Calculated properties

Crystal & Space group & System & Method & Remark & Result \\
\hline
hafnium oxide & Pca21 & H_i-N_O associate, charge 0, at a 3-fold site of O, C1 symmetry, local vibrational mode: the 3rd highest of 3, a bend or wag of H across its bond to N & DFT-r2SCAN & may lie within the host's longitudinal optical band & fraction of the mode's kinetic energy localized on the defect's H atom 0.82; fraction of the mode's kinetic energy localized on the defect's N atom 0.08 \\
4H-silicon carbide & P63mc & H_i-Si_C associate, 4H polytype, charge +1, Cs symmetry, local vibrational mode: the highest of 3, mainly a stretch of Si-H & DFT-r2SCAN & - & fraction of the mode's kinetic energy localized on the defect's H atom 0.97; kinetic energy distribution (KED) fraction for one silicon atom 1.48 Å from the defect's hydrogen 0.03; vibration angle of the defect's H atom with respect to the c-axis 55 ° \\
alpha-quartz silica & P3221 & C_O-C_O associate, charge -1, C1 symmetry, local vibrational mode: the highest of 2, shared by the defect's C and C, in a phonon gap & DFT-r2SCAN & - & mode kinetic energy fraction on one of the two defect C atoms 0.46; fractional contribution to the mode's kinetic energy from the defect's other carbon atom 0.20; kinetic energy distribution (KED) fraction for one oxygen atom in the vicinity of the defect 0.07; kinetic energy distribution (KED) fraction for one silicon atom 1.80 Å from the defect's carbon 0.06; kinetic energy distribution (KED) fraction for one silicon atom 1.82 Å from the defect's carbon 0.04; vibration angle from the c-axis for one of the two defect C atoms 56 ° \\
beta-silicon nitride & - & H_i-Ge_Si associate, charge +1, C1 symmetry, local vibrational mode: the 2nd highest of 4, a bend or wag of H across its bond to N & DFT-r2SCAN & - & fraction of the mode's kinetic energy localized on the defect's H atom 0.93; fraction of the mode's kinetic energy on one N atom 1.07 Å from the defect H atom 0.04; vibration angle of the defect's H atom with respect to the c-axis 90 ° \\